Calculated properties

formula & symmetry & system & functional & surface energy [J/m²] \\
\hline
(321) ThPt2Zn4 surface & I4/mmm & - & r²SCAN & 1.05 \\
CaBiO3 & P21/c & (011) surface & r²SCAN+rVV10 & 0.95 \\
(001) Ag2PbHgSe3S surface & Cm & - & r²SCAN+rVV10 & 0.35 \\
(111) Ce2SbTe surface & P4/mmm & - & r²SCAN+rVV10 & 0.95 \\
(110) ordered In0.75Ga0.25Sb surface & P-43m & - & r²SCAN+rVV10 & 0.57 \\
(331) Co7Al surface & Fm-3m & - & r²SCAN & 2.58 \\
(110) cubic SrNbO3 surface & - & - & r²SCAN+rVV10 & 1.69 \\
ZrCuSn & Pnma & (112) surface & r²SCAN+rVV10 & 1.69 \\
(12-30) Ag3Au3In surface & P63/m & - & r²SCAN & 0.82 \\
(011) Li2W2O7 surface & P-1 & - & r²SCAN & 0.38 \\
(10-1) Na2ZrO3 surface & C2/c & - & r²SCAN & 0.81 \\
(20-1) OsPdSb6 surface & C2/m & - & r²SCAN+rVV10 & 1.17 \\